First-principles data

Calculations on CsTaAs2O8 in C2/m with HSE06+BSE yield a binding energy of the lowest direct exciton of 1.204 eV, an energy of the lowest bright exciton of 3.949 eV and a refractive index at 589 nm with excitons of 1.852.
With HSE06+BSE, we obtain for YBiNb2O8 in I-4 a binding energy of the lowest direct exciton of 0.412 eV, an energy of the lowest bright exciton of 4.074 eV and a refractive index at 589 nm with excitons of 2.438.
With HSE06+BSE, we obtain for beta-tridymite silica a binding energy of the lowest direct exciton of 1.479 eV and a refractive index at 589 nm with excitons of 1.461. Experimentally, it has a refractive index of 1.47 (tridymite, mean index, high-temperature form). Experimentally, SiO2 (α-quartz, P3121) has an exciton binding energy of 0.6 eV (single crystal, approximate, absorption edge minus first exciton peak).
With G0W0+BSE, we obtain for Sr2CaP2O8 in R-3m, No. 166 a binding energy of the lowest direct exciton of 0.707 eV, an energy of the lowest bright exciton of 8.004 eV and a refractive index at 589 nm with excitons of 1.736.